GGA-PBEsol gives ordered GaAs$_{0.2}$Sb$_{0.8}$ in I-4 a formation energy of -0.15 eV per atom.

HSE gives Ag$_2$MgSc$_4$Zn in R-3m a formation energy of -0.25 eV per atom.

MACE-MPA-0 (machine-learned potential) gives InPt$_2$SbTi$_2$ in I-42d a formation energy of -0.75 eV per atom.

LAK predicts that Ge$_2$SnTe$_4$ in C2/m (remark: doubtful: it includes the strain energy of another functional's geometry) has a formation energy of 0.06 eV per atom.

SevenNet-l3i5+D3(BJ) (machine-learned potential) gives O$_6$Pt$_2$Sn in C2/m a formation energy of -0.80 eV per atom.

r²SCAN gives CrPt$_6$V in P4/mmm a formation energy of -0.45 eV per atom.

GGA-PBEsol predicts that Fe3Al2Ga in P-3m1 has a formation energy of -0.30 eV per atom.

PET-MAD-S 1.6 (machine-learned potential) gives AgCu$_4$Sn in C2/m (remark: doubtful: it relaxed to a cell whose proportions differ from the given one's by over 8%) a formation energy of 0.09 eV per atom.